Computed values

* Hf-W-Al compound HfWAl [P-6m2]: PBEsol density 12.47 g/cm³, mean distance to the nearest neighbour 2.713 Å, lattice constant a 4.671 Å, lattice constant c 2.744 Å, mean distance from the Hf site to its 11 nearest neighbours 2.885 Å
* HfTiV2O8 (hafnium titanium vanadium oxide) [Cm]: HSE06 calculated band gap 2.8 eV